Calculated properties

Crystal & Symmetry & System & Functional & Minimum Re–P interatomic distance in charge state -1 [Å] & Re dopant offset from the lattice site at q = -1 [Å] \\
\hline
ordered Ga$_{0.25}$Al$_{0.75}$P & #215 & substitutional rhenium on the aluminum site (ReAl), alloy with an ordered atomic arrangement & DFT-HSE06 & 2.31 & 0.06 \\